formula & symmetry & system & theory & remark & maximum site-projected spin moment [Bohr magnetons] \\
\hline
Ca₂RuAgO₆ & R3 & - & MS1 & - & 1.481 \\
(112̄0)-oriented MgLa₂MnO₆ surface & R3̄ & slab thickness = 11.0 Å & hybrid DFT (HSE06) & doubtful: the result may have an error that comes from the set-up or the analysis & 2.684 \\
Li₅RuO₄ & C2/m & - & SCAN+rVV10 & - & 2.270 \\
Ni₃O₄ & I4₁/amd & - & hybrid DFT (HSE06) & doubtful & 1.888 \\
(112̄0)-oriented Fe₂CoNi surface & R3m & slab thickness = 7.4 Å & DFT (LDA) & - & 3.038 \\
hexagonal diamond Si & P6₃/mmc & substitutional Cd (Cd_Si), 1 out of 48 & r2SCANh & - & 0.084 \\
(100)-oriented FeAsO₄ surface & Pmn2₁ & slab thickness = 8.7 Å & PBEsol+U & not the ground state & 4.169 \\
Sr₅Sn₃ & Fmmm & neutral Sr monovacancy (V_Sr) (5-fold site), 32-atom supercell & r2SCANh & - & 0.254 \\
Ba3HfFe2O9 & P-3m1 & - & DFT (PBEsol) & doubtful: the moment doesn't fit the electron count, so bands are partly filled on this k-mesh & 2.995 \\
elpasolite Rb₂NaCuF₆ & - & - & DD-RSH-CAM & - & 1.509 \\
AuCoF₆ & - & Ni on the Co site (Ni_Co) in a sheet, 1 out of 4 & DFT (r2SCAN) & - & 3.005 \\
CaZrFe₄Si₄ & P4/mmm & - & OFR2 & doubtful & 0.550 \\